Simulation summary

1. Sn4Ge4SeSTe6 (Pm), -2% biaxial strain in the (001) plane: r2SCAN V/N 28.7 A^3/atom